DFT results

Task: estimate the RPA, on RPBE's structures result for hexagonal TbCu2Al3 (0001) in P6/mmm (sites: 1).
Answer: adsorption energy of H in the RPA -0.60 eV

Task: estimate the RPA, on RPBE's structures result for triclinic YPd4Au7 (0 1 0) in P-1.
Answer: adsorption energy of H in the RPA -0.48 eV, adsorption energy of CO in the RPA -1.12 eV and adsorption energy of H less that of CO in the RPA 0.64 eV